We ran r²SCAN+rVV10 on Pb2SeCl2 (P-3m1) and found that its formation energy is -1.08 eV per atom. When La2CN3Cl (Cmmm) is calculated with PBE, the magnetic moment is 0.00 μB per atom. When cadmium tin arsenide (P-4m2) is calculated with r²SCAN, the formation energy is -0.18 eV per atom. As measured, CdSnAs2 (I-42d) has a formation enthalpy of -60.7 kJ/mol. We ran r²SCAN on Pb3Br2F4 (I4/mmm) and found that its magnetic moment is 0.00 μB per atom. When magnesium nickel oxide (Mg3NiO4) (Pm-3m) (transition: Néel) is calculated with r²SCAN+U+rVV10 fit to orders, mean field, the mean-field Néel temperature by the fit to orders is 506 K. When BaYb2Au2Sb2 (Immm) (no spin) is calculated with PBE, the formation energy is -0.87 eV per atom. When scandium tin fluoride (ScSn2F7) (Cmcm) is calculated with r²SCAN+rVV10, the volume is 17.8 Å³ per atom. When AlB2O4F (Cm) is calculated with HSE06, the calculated band gap is 6.82 eV. We ran r²SCAN on Zr2Fe (I4/mcm) (no spin) and found that its density is 7.10 g/cm³, its cohesive energy is 5.30 eV/atom and its states at Fermi level is 0.791 per eV per atom. When Rb2LiAlSb2 (P-4m2) is calculated with PBE, the volume is 32.3 Å³ per atom. When KRh(CN)2 (Cmcm) is calculated with r²SCAN, the magnetic moment is 0.00 μB per atom. We ran r²SCAN on calcium magnesium silicide (Pnma) and found that its density is 2.25 g/cm³, its energy above competing phases is -80 meV/atom and its cohesive energy is 3.33 eV/atom. We ran r²SCAN on NiSnB2O6 (R-3) and found that its formation energy is -2.11 eV per atom. We ran r²SCAN on calcium azide (P-1) and found that its calculated least direct gap is 3.82 eV. When the Sm-Bi compound Sm3Bi2 (I4/mmm) is calculated with r²SCAN, the density is 9.03 g/cm³, the energy above competing phases is 23 meV/atom and the states at Fermi level is 0.68 per eV per atom. We ran PBE on the Sc-Ir-Pt-Ga compound Sc2IrPt3Ga2 (Pn-3m) and found that its volume is 16.2 Å³ per atom. We ran r²SCAN+rVV10 on lead bismuth vanadium oxide (Pb2BiVO6) (P21/c) and found that its formation energy is -1.84 eV per atom. When ZnCs2SiTe4 (C2) is calculated with r²SCAN, the volume is 41.2 Å³ per atom. We ran r²SCAN+rVV10 on Au3SBr (R3m) and found that its magnetic moment is 0.00 μB per atom. We ran r²SCAN+D4 on Si3(NH3)NH4Br7 (P1) and found that its density is 2.61 g/cm³. We ran vdW-DF-cx on Sb2TeS (P21/m) and found that its density is 5.78 g/cm³, its energy above competing phases is 43 meV/atom and its states at Fermi level is 0.05 per eV per atom. We ran r²SCAN on Al2W3O12 (R32) and found that its density is 5.30 g/cm³, its energy above competing phases is 52 meV/atom and its cohesive energy is 6.39 eV/atom. Experiment gives Al2W3O12 (Pbcn) a density of 5080 kg/m³, or 5.08 g/cm³. We ran PBE on titanium aluminum nitride (Ti2AlN) (P63/mmc) and found that its formation energy is -1.17 eV per atom. We ran r²SCAN on the Y-Mg-Al compound Y4Mg5Al3 (P-6m2) and found that its shear modulus is 38 GPa and its Young's modulus is 93 GPa. When Ca4U2O9 (C2/c) is calculated with r²SCAN, the largest atomic moment is 0.87 μB, the magnetisation is 0.00 T and the lead of parallel spins over the best other order is -4 meV per magnetic atom. When Gd3Ca4At17 (Cm) is calculated with r²SCAN, the volume is 50.5 Å³ per atom. When barium lanthanum thorium oxide (BaLa2ThO6) (P-3m1) is calculated with HSE06, the calculated least direct gap is 4.60 eV. When sodium iron oxide (Na4Fe5O10) (P-1) is calculated with r²SCAN+U, the volume is 11.1 Å³ per atom. When titanium vanadium oxide (TiV4O6) (P-31m) is calculated with r²SCAN+U, the formation energy is -2.42 eV per atom. When aragonite-type praseodymium borate is calculated with r²SCAN+rVV10, the bulk modulus is 125 GPa. We ran r²SCAN+rVV10 on Pt3Tl2Se2S2 (P2/m) and found that its density is 10.11 g/cm³ and its cohesive energy is 4.28 eV/atom. We ran r²SCAN+rVV10 on ordered Cs0.75Rb0.25Te (Pm) and found that its density is 4.84 g/cm³, its energy above competing phases is 5 meV/atom and its cohesive energy is 2.73 eV/atom.